BaLaNi$_{2}$As$_{2}$ in P-3m1, tin substitutional on arsenic, 1 of 8 replaced by r2SCAN+rVV10 => substitution energy 1.79 eV
ScHf$_{2}$Cu$_{9}$ in C2/m, palladium substitutional on copper (site 3 of 3), 1 of 27 replaced by DFT-PBEsol => substitution energy -0.76 eV
Sc6InAl5 in C2/m, Si substituting for Al (site 3 of 3), 1 in 10 by DFT-PBEsol => substitution energy -0.12 eV
In3Ga3AlAs7 in Cm, Fe substituting for Ga (site 2 of 3), 1 in 9 by PET-OMat-S (machine-learned potential) => substitution energy 1.71 eV
V6GeSb in Pm-3, Si substituting for Sb, 1 in 4 by r2SCAN+SOC => substitution energy -1.09 eV
Bi$_{3}$InS$_{6}$ in Cm, silicon substitutional on bismuth (site 3 of 3), 1 of 9 replaced by rVV10 => substitution energy 0.84 eV
BeGePAs in Cc, Si substituting for P, 1 in 8 by rev-vdW-DF2 (remark: doubtful: it includes the strain energy of another functional's geometry) => substitution energy 1.51 eV
Mg2PdBi in P4/mmm, Ag substituting for Mg, 1 in 16 by SevenNet-0 (machine-learned potential) => substitution energy 0.73 eV